Computed values

| compound | space group | system | experimental value | theory | remark | formation energy [eV/atom] |
|---|---|---|---|---|---|---|
| GeSb2S2Te2 | R3m | - | - | rev-vdW-DF2 | - | -0.19 |
| LaCo2Ge | R-3m | - | - | LDA | - | -0.43 |
| MoV2WO10 | P-4 | - | - | vdW-DF-C09 | doubtful: it includes the strain energy of another functional's geometry | -2.34 |
| Sn2Ge6S3Se5 | Pm | two-dimensional structure, 1-layer-thick film | - | LDA | - | -0.24 |
| L12 NiFe3 | - | - | - | WC | doubtful: it includes the strain energy of another functional's geometry | 0.06 |
| GaIn5AsSb5 | Cm | - | - | PBEsol | doubtful: it includes the strain energy of another functional's geometry | -0.09 |
| Sb4S3Te2Se | Pm | - | - | PBE+D3(BJ) | - | -0.24 |
| Zn2Mg3O5 | I4/mmm | - | - | MACE-MPA-0+D3(BJ) (machine-learned potential) | - | -2.37 |
| Cd5S3Se2 | R3m | - | - | PBE | - | -0.62 |
| Sc6Se3TeS5 | - | sheet | - | PET-OMAD-S+D3(BJ) (machine-learned potential) | - | -1.73 |
| Al3Ga2InP6 | Cm | - | - | PW91 | doubtful: it includes the strain energy of another functional's geometry | -0.51 |
| NbTa2N3 | Ima2 | - | - | PBE | doubtful: it includes the strain energy of another functional's geometry | -1.27 |
| TiZr3Hf4S16 | P-3m1 | - | - | MACE-MPA-0+D3(BJ) (machine-learned potential) | - | -1.63 |
| Ga2TeSe | Cm | - | - | optB86b-vdW | doubtful: it includes the strain energy of another functional's geometry | -0.43 |
| indium monotelluride (InTe) | R3m | - | InTe (I4/mcm): formation enthalpy -17.2 kcal/mol (298 K) | revPBE+D3(BJ) | doubtful: it includes the strain energy of another functional's geometry | -0.24 |
| SnSiGe2 | Cm | - | - | PET-OMAD-S (machine-learned potential) | - | 0.15 |
| WNbTe2S2 | - | two-dimensional structure | - | PBEsol | - | -0.63 |
| MoWO6 | Amm2 | - | - | PBE | doubtful: it includes the strain energy of another functional's geometry | -2.00 |
| Cd2SeTe | Pmn21 | - | - | PBEsol+D3(BJ) | - | -0.34 |
| TiIrSi2 | P21/m | - | - | PET-MAD-S 1.6 (machine-learned potential) | - | -0.64 |
| Al5P4Sb | Imm2 | - | - | PBE | - | -0.50 |
| AuK3Si4 | Pmmn | - | - | PET-MAD-S 1.6 (machine-learned potential) | - | -0.19 |
| MoWS4 | Cm | - | - | PBE+D3(BJ) | - | -0.99 |
| TiCoNiSi6 | I4mm | - | - | PBE | - | -0.38 |
| ScNbAlGaSb2 | Cm | - | - | PBE | doubtful: it includes the strain energy of another functional's geometry | -0.29 |
| RuMoN2 | Pnnm | - | - | PBE | - | 0.10 |
| GaIn2Sc3N6 | C2/m | - | - | PET-OMat-S (machine-learned potential) | - | -0.85 |
| zinc(II) selenide (ZnSe) | - | - | formation enthalpy -38 kcal/mol (298 K) | PBE | - | -0.66 |
| 1T-HfSe2 | P-3m1 | - | - | PBE+D3(BJ) | - | -1.34 |
| zirconium mononitride (ZrN) | P63/mmc | - | ZrN (Fm-3m): formation enthalpy -355.28 kJ/mol (298 K) | r2SCAN | - | -1.90 |
| lead(II) sulfite (PbSO3) | P21/m | - | PbSO3 (phase not stated): formation enthalpy -669.9 kJ/mol (298 K) | LDA | - | -1.61 |
| SnPbSe2 | - | sheet | - | PBEsol | - | -0.39 |